[DD-PBE0 on HSE06 geometries] wurtzite GaN, boron-iron pair (B_{Ga}–Fe_{Ga}), charge -1, spin 2, about C1 symmetry, nucleus: Ga with 4 N at 1.92 to 1.96 Å, 3.18 Å from the atom with the most spin: ⁶⁹Ga quadrupole coupling constant = -8.39 MHz, site spin magnetisation (Voronoi-cell integration) = 0.006 electrons